{"formula": "MoSeTe", "sg": "P63mc", "xc": "GGA-PBE", "remark": "doubtful: it includes the strain energy of another functional's geometry", "formation enthalpy [eV per atom]": -0.4}
{"formula": "D019 trititanium aluminide", "case": "V(Ti)× center, supercell size: 24 atoms, chemical potential limit: Al-rich", "xc": "PET-OMat-S (machine-learned potential)", "energy of formation [eV]": 1.6}
{"formula": "GaScN2", "sg": "C2/m", "xc": "PET-MAD-S 1.6 (machine-learned potential)", "formation enthalpy [eV per atom]": -1.2}
{"formula": "InScY2N4", "sg": "I-4m2", "xc": "r2SCAN0", "calculated maximum gap around the Fermi energy [eV]": 2.792, "calculated ε(lowest unoccupied) − ε(highest occupied) [eV]": 2.792}
{"formula": "Ge3Sb6SeS2Te9", "case": "2D sheet", "xc": "GGA-PBEsol", "remark": "doubtful", "CBM depth below vacuum [eV]": 4.7}
{"formula": "TaHfSi(010)", "sg": "Pnma", "case": "t_film = 5.4 Å", "xc": "optB88-vdW", "remark": "doubtful: it includes the strain energy of another functional's geometry", "specific surface energy [J m-2]": 2.7}
{"formula": "Nb3GaAl2N8", "sg": "Pm", "xc": "rev-vdW-DF2", "electron effective mass [m₀]": 1.03}
{"formula": "BiSnSbTe4", "sg": "R3m", "xc": "rev-vdW-DF2", "lattice parameter along the a axis [angstrom]": 4.404, "unit cell dimension c [angstrom]": 41.73, "density ρ [g/cm³]": 6.822, "mean nearest-neighbour (NN) spacing [angstrom]": 3.103, "avg. interlayer spacing [angstrom]": 13.91}
{"formula": "ZrSi2", "sg": "Cmcm", "case": "Ge substituting for Si (next to 4 Si and 4 Zr), 25% Ge", "xc": "r²SCAN", "lattice parameter along the a axis [angstrom]": 3.720, "length of lattice vector b [angstrom]": 14.96, "unit cell dimension c [angstrom]": 3.694, "mean dopant-site bond length (CN = 8) [angstrom]": 2.740, "relative change in volume per atom [%]": 2.241}
{"formula": "Ni2Fe3(0001)", "sg": "R-3m", "case": "t_film = 8.1 Å", "xc": "EAM (force field)", "specific surface energy [J m-2]": 1.9}
{"formula": "WS3", "sg": "P4/ncc", "case": "sheet, 1 layer", "xc": "PET-OMat-S+D3(BJ) (machine-learned potential)", "cleavage energy [J m-2]": 0.4}
{"formula": "Ni3FeB4(010)", "sg": "Amm2", "case": "t_film = 7.1 Å", "xc": "r²SCAN", "total magnetic moment per atom [μB/atom]": 0.2}
{"formula": "Ge2SiN4", "sg": "I-42d", "case": "V(Si)× center, supercell of 28 atoms", "xc": "PBE+D3(BJ)", "total spin moment per cell [μ_B]": 4.001, "largest local magnetic moment (spin contribution) [μ_B]": 0.497}
{"formula": "indium oxide (In2O3)", "sg": "R3m", "case": "Pb(In) center (5-fold site), substituted fraction x = 1/14", "xc": "PET-OMat-S+D3(BJ) (machine-learned potential)", "substitution energy E_sub [eV]": 2.1}
{"formula": "Li4NF", "sg": "I41/a", "case": "C(N) center, substituted fraction x = 1/8", "xc": "MACE-MPA-0 (machine-learned potential)", "substitution energy E_sub [eV]": 2.8}
{"formula": "Hf3SSe4Te", "sg": "P3m1", "case": "neutral Se vacancy (site 2 of 4), 36-atom cell", "xc": "GGA-PBE", "electronic DOS in a window of about ±0.4 eV centered on the Fermi energy [states/eV per atom]": 0.282}
{"formula": "cadmoselite (cadmium selenide)", "case": "(10-10) surface plane, t_film = 11.1 Å", "lab value": "bulk CdSe (P63mc): band gap = 1.74 eV (300 K)", "xc": "HSEsol", "calculated minimum direct band gap [eV]": 2.047}
{"formula": "zinc-blende cadmium telluride", "lab value": "band gap = 1.4 eV (zincblende)", "xc": "PBE0", "calculated maximum gap around the Fermi energy [eV]": 2.020, "calculated ε(lowest unoccupied) − ε(highest occupied) [eV]": 2.020}
{"formula": "AgPt(11-20)", "sg": "P-6m2", "case": "t_film = 7.0 Å", "xc": "EAM (force field)", "specific surface energy [J m-2]": 1.8}
{"formula": "TiSiN2O", "sg": "P21", "xc": "PBE+U", "Voigt–Reuss–Hill shear modulus [GPa]": 44.67, "Hill-averaged Young's modulus [GPa]": 114.2, "Poisson's ratio (Hill)": 0.278}
{"formula": "Li2Na2TeSe", "sg": "R3m", "case": "V(Te)× center, supercell of 24 atoms", "xc": "r²SCAN", "calculated maximum gap around the Fermi energy [eV]": 1.105, "calculated ε(lowest unoccupied) − ε(highest occupied) [eV]": 0.878}
{"formula": "Pt4SeS7", "sg": "P3m1", "xc": "HSE", "calculated energy band gap [eV]": 1.0}
{"formula": "B2TaNbO8", "sg": "I-4m2", "xc": "GGA-PBEsol", "hole effective mass (harmonic mean over directions) [m₀]": 1.811, "ΔH_mix relative to BNbO4 (I41/amd) and BTaO4 (I41/amd) [meV/atom]": 0.062}
{"formula": "L10 NiPd", "xc": "MACE-MPA-0 (machine-learned potential)", "Voigt–Reuss–Hill shear modulus [GPa]": 73.61, "Hill-averaged Young's modulus [GPa]": 193.7, "elastic stiffness c11 [GPa]": 272.4, "elastic stiffness c12 [GPa]": 96.04, "elastic stiffness c13 [GPa]": 153.1, "elastic stiffness c33 [GPa]": 227.2}
{"formula": "Ga2AlIn3S3Se3", "case": "2D sheet", "xc": "PBE0@PBE", "remark": "doubtful", "CBM depth below vacuum [eV]": 3.2}
{"formula": "SnGeTeSe3", "case": "2D sheet", "xc": "GGA-PBE", "electronic DOS in a window of about ±0.4 eV centered on the Fermi energy [states/eV per atom]": 0.342}
{"formula": "Al2Ti", "sg": "I41/amd", "case": "Zn(Al) center (next to 6 Al and 6 Ti), substituted fraction x = 1/16", "xc": "LDA", "substitution energy E_sub [eV]": 0.3}
{"formula": "ScAlGa2N4", "sg": "R3m", "case": "under +0.8% of biaxial strain in the (0001) plane", "xc": "GGA-PBE", "lattice parameter along the a axis [angstrom]": 3.068, "unit cell dimension c [angstrom]": 29.51}
{"formula": "hcp Ru", "sg": "P63/mmc", "case": "(10-10) surface, 9.4 Å film", "lab value": "work function = 4.6 eV (single crystal, (10-10) face, recommended from several methods)", "xc": "GGA-PBE", "work function [eV]": 4.7}
{"formula": "Ta2AsP(100)", "sg": "Imm2", "case": "t_film = 6.7 Å", "xc": "PET-OMat-S (machine-learned potential)", "specific surface energy [J m-2]": 2.3}
{"formula": "HfCrCN", "sg": "Cm", "xc": "GGA-PBE", "lattice parameter along the a axis [angstrom]": 5.423, "length of lattice vector b [angstrom]": 3.173, "unit cell dimension c [angstrom]": 5.277}
{"formula": "Nb5TaN6(10-10)", "sg": "P-62m", "case": "t_film = 4.4 Å", "xc": "RPBE", "remark": "doubtful: it includes the strain energy of another functional's geometry", "specific surface energy [J m-2]": 2.8}